Simulation summary

H-covered Ge(001)-2×1, reaction SiH3(g) + H* → SiH4(g) (abstraction by a radical) at a surface Ge atom, 2.56 nm² cell by HSE06-D3(BJ)//r²SCAN+rVV10 with a CCSD(T) cluster correction (remark: r2SCAN+rVV10 missed its lab check on barriers; no saddle was found) => overall reaction barrier, maximum energy rise from any state to a subsequent state, including product desorption 0.30 eV
Ru(10-10) with a terrace Cl density of 1.1 per nm², etch step *RuOCl + *Cl → RuOCl2(g) (the Ru is an adatom, and takes Cl from the terrace), 0.92 nm² cell by r²SCAN+rVV10 (remark: not checked against measurements; r2SCAN+rVV10's magnetism here may be an artefact; the open-shell product is less sure) => overall activation energy with desorption included, taken as the largest climb from any state to a later one 7.27 eV
hydroxylated α-Al2O3(0001), with 15.3 bridging OH per nm², reaction O-H* + GeF4 → O-GeF3* + HF (first ligand exchange), 1.37 nm² cell by rev-vdW-DF2//r²SCAN+rVV10 (remark: r2SCAN+rVV10 missed its lab check on barriers; the path ends above the lowest product, and the step's own rise may be far lower) => effective barrier with desorption included (largest climb from any state to a later one along the reaction path) 1.07 eV